Calculations on Li2PdTeO6 (R3) with r2SCAN shifted to the HSE06 gap yield a refractive index at long wavelengths of 2.18, an electronic permittivity of 4.74, a refractive index at 589 nm of 2.28, a birefringence at long wavelengths of 0.217, a birefringence at 589 nm of 0.260 and a Abbe number of 15.

With r2SCAN+U shifted to the HSE06 gap, we obtain for NiMgF5 (#15) a refractive index at long wavelengths of 1.57, an electronic permittivity of 2.48, a refractive index at 589 nm of 1.60, a birefringence at long wavelengths of 0.145, a birefringence at 589 nm of 0.167 and a Abbe number of 24.

Calculations on KAuBr4 (P21/c) with r2SCAN+rVV10 shifted to the HSE06 gap yield a refractive index at long wavelengths of 2.20, an electronic permittivity of 4.85, a refractive index at 589 nm of 2.61, a birefringence at long wavelengths of 0.374, a birefringence at 589 nm of 0.530 and an onset of direct absorption at 1 per μm of 2.15 eV. Experiment gives KAuBr4 (P21/c) a refractive index of 2.18 (at 589 nm, middle principal value).

With r2SCAN shifted to the HSE06 gap, we obtain for FeP4 (#15) a refractive index at long wavelengths of 3.78, an electronic permittivity of 14.3, a refractive index at 589 nm of 4.53, a birefringence at long wavelengths of 0.120, a birefringence at 589 nm of 0.292 and an onset of direct absorption at 1 per μm of 1.81 eV.